Calculated properties

tetragonal Ge5Si5Sn2 (P-4m2), Sb-for-Sn substitution (SbSn), 1 in 4 by AM05 => computed maximum bandgap in the neighbourhood of the Fermi energy 0.282 eV, computed E_LUMO − E_HOMO 0.000 eV